r2SCAN gives InNi2Gd2 (space group Cmmm) (remark: metallic, and in good metals electrons carry most of the heat) a B/G of 2.18, a compressional wave velocity of 3.85 km/s, a transverse sound velocity of 2.05 km/s, an average elastic wave velocity vm of 2.29 km/s, a characteristic Debye temperature Θ of 249 K and a minimum phonon thermal conductivity of 0.59 W/(m·K).